{"formula": "AlGa2PtLa(100) slab", "sg": "Imm2, orthorhombic", "case": "slab thickness = 4.3 Å", "xc": "BEEF-vdW", "remark": "doubtful: it includes the strain energy of another functional's geometry", "E_surf [J/m²]": 1.23}
{"formula": "InCs3Br4", "sg": "I4/mmm, tetragonal", "xc": "hybrid DFT (HSE06)", "Hill shear modulus [GPa]": 5.44, "E_VRH [GPa]": 14.18, "single-crystal elastic constant C11 [GPa]": 26.55, "single-crystal elastic constant C12 [GPa]": 4.50, "single-crystal elastic constant C13 [GPa]": 4.86, "single-crystal elastic constant C33 [GPa]": 27.10}
{"formula": "ZrTiO4", "sg": "P21", "case": "(001) surface, 10.2 Å film", "xc": "SCAN", "electron affinity [eV]": 1.26}
{"formula": "ordered Cd0.5Hg0.5S", "sg": "Pna21, orthorhombic", "case": "S-site Se (site 2 of 2), 1/16 substitution", "xc": "hybrid DFT (HSE06)", "remark": "doubtful: it includes the strain energy of another functional's geometry", "substitution energy [eV]": -0.01}
{"formula": "NaO2Br", "sg": "P21/c, monoclinic", "case": "neutral Br vacancy defect, periodic cell with 32 atoms", "xc": "DFT (r2SCAN)", "average outward breathing displacement of the defect's nearest neighbours [Å]": 1.136, "maximum displacement of a host atom from its unrelaxed position [Å]": 1.289}
{"formula": "IrRuO4(100) slab", "sg": "I41md, tetragonal", "case": "slab thickness = 9.5 Å", "xc": "hybrid DFT (HSE06)", "theoretical band gap [eV]": 0.00}
{"formula": "CuNaRbSb", "sg": "P21/m, monoclinic", "xc": "MACE-MPA-0 (machine-learned potential)", "max. Γ phonon freq. (computed cell) [cm-1]": 237.4}
{"formula": "Pt2Sc", "sg": "Fddd, orthorhombic", "case": "Pt-site Zn (next to 6 Pt and 6 Sc), 1/16 substitution", "xc": "DFT-PBEsol", "substitution energy [eV]": 0.89}
{"formula": "CuZn7Zr8", "sg": "Fd-3m, cubic", "case": "far configuration", "xc": "vdW-DF", "DOS near E_F (about ±0.4 eV) [states/eV per atom]": 0.678}
{"formula": "NaCsTe(100) slab", "sg": "P4/nmm, tetragonal", "case": "slab thickness = 7.9 Å", "xc": "MVS", "theoretical band gap [eV]": 2.71}
{"formula": "MgK2C2O6", "sg": "R-3m, rhombohedral", "xc": "sX-LDA", "theoretical largest energy gap near the Fermi level [eV]": 6.225, "theoretical energy gap between occupied and unoccupied states [eV]": 6.225}
{"formula": "Hf2Ge", "sg": "I4/mcm, tetragonal", "xc": "SCAN", "DOS near E_F (about ±0.2 eV) [states/eV per atom]": 0.387}
{"formula": "Ga3Pt2Mg4(110) slab", "sg": "C2/m, monoclinic", "case": "slab thickness = 8.1 Å", "xc": "DFT (r2SCAN)", "E_surf [J/m²]": 1.24}
{"formula": "NbTi2SiC4", "sg": "P3m1", "case": "(11-20) surface, 8.1 Å film", "xc": "WC", "theoretical band gap [eV]": 0.00}
{"formula": "AlFe2Hf", "sg": "P4/mmm, tetragonal", "case": "Hf-site Zr, 25% Zr-doped", "xc": "BEEF-vdW", "DOS near E_F (about ±0.4 eV) [states/eV per atom]": 1.044, "spin polarization near the Fermi level [%]": -41.80, "M_tot per cell [μB]": 2.742, "highest spin magnetic moment among all atomic sites [μB]": 0.429}
{"formula": "Mg2RuFeO6", "sg": "R3", "case": "neutral Mg vacancy (site 1 of 2), 40-atom cell", "xc": "AM05+U", "remark": "doubtful", "M_tot per cell [μB]": 10.01, "highest spin magnetic moment among all atomic sites [μB]": 4.107}